compound; space group; method; theoretical electronic band gap [eV]
NbZr₂YO₈; I-42m; r²SCAN; 4.17